short-circuited Ru(0001)/Hf0.5Zr0.5O2(111)/Ru(0001) capacitor with a polar Pca2_1 film, 6 cation planes thick, ordered alloy, at +1% biaxial strain, hcp Ru strained to fit the film, abrupt single-domain model, polarization counted from cubic fluorite, planes counted from the interface that the polarization points away from; r2SCAN+rVV10 (remark: not checked against measurements); average cation charge from Bader analysis in cation layer 1 2.57 e; average cation charge from Bader analysis in cation layer 2 2.67 e; average cation charge from Bader analysis in cation layer 3 2.68 e; average cation charge from Bader analysis in cation layer 4 2.68 e; average cation charge from Bader analysis in cation layer 5 2.67 e; average cation charge from Bader analysis in cation layer 6 2.52 e